{"formula": "Co at the grain boundary of a Σ3 (112)[1-10] symmetric tilt bicrystal of fcc Ir", "case": "substituting for Ir, 1.38 solute atoms per nm²", "xc": "r2SCAN meta-GGA", "shortest Co–Ir interatomic distance [Å]": 2.66, "Bader charge of the Co solute [e]": 0.60, "solute-induced expansion normal to the boundary (relative to the clean boundary) [Å]": -0.02, "Co dopant magnetic moment [Bohr magnetons]": 1.96}